DFT results

When CaZrF6 [P42/mcm] is calculated with PBE0, the heat of formation is -4.01 eV atom⁻¹.
We ran Boltzmann equation in r²SCAN on Ti₂ThO₆ [C2/c, No. 15] and found that its κ_l,avg at T = 300 K (r²SCAN) is 4.2 W m⁻¹ K⁻¹.